DFT results

| crystal | system | functional | remark | result |
|---|---|---|---|---|
| OH/H-terminated Ge(100)-(2×1) (one of each per dimer, all OH on the same side of the dimer row) | B atom (in BCl2; bonded to 2 Cl, and to O of the surface) of the adsorbed product of the step O-H* + BCl3 → O-BCl2* + HCl, coverage 0.78 per nm² | HSE06 ΔSCF on r²SCAN+rVV10 geometries | not checked against measurements; the product may have lower forms; less sure, as electrons probably drifted into a level that the hole pulls down | XPS chemical shift of B 1s vs. B bonded to 3 Cl in BCl3(g) -2.72 eV |
| antipolar orthorhombic (Pbca) HfO2 | clamped to the polar phase's (001) plane at -1% biaxial strain, in its own lowest orientation | r²SCAN+rVV10 | not checked against measurements | calculated Eg 4.91 eV |